Simulation summary

Within HSE06+BSE, orthorhombic SeO2 (Pmc2_1, no. 26) (-0.75% biaxial strain in the (100) plane) is found to have a binding energy of the first direct exciton of 1.205 eV, a first bright exciton energy EX of 4.293 eV, a strong-absorption edge at α = 10 × 10⁴ cm⁻¹ of 4.120 eV, a reflectivity R(λ = 589 nm) of 13.16 % and a refractive index at a wavelength of 589 nm of 2.139. Experimentally, unstrained SeO2 (P42/mbc) has a refractive index of 1.76 (at 589 nm).
Co2Ag3Ru3 (Amm2) was studied in LDA (remark: doubtful: it includes the strain energy of another functional's geometry), where its E_f equals 0.4 eV per atom.
orthorhombic Fe5Hg (Cmmm, no. 65) was studied in HSE, where its near-Fermi-level density of states (DOS, window half-width ≈ 0.2 eV) equals 0.426 states/eV per atom, its spin polarization P close to the Fermi level equals -44.93 % and its largest atomic spin magnetic moment equals 3.163 Bohr magnetons.
trigonal U2AsN2 (P-3m1, no. 164) was studied in GGA-PBEsol, where its near-Fermi-level density of states (DOS, window half-width ≈ 0.2 eV) equals 1.696 states/eV per atom, its spin polarization P close to the Fermi level equals 62.34 %, its GH equals 88.12 GPa, its polycrystalline Young's modulus (Hill) equals 220.5 GPa, its C11 equals 265.6 GPa and its C12 equals 119.1 GPa.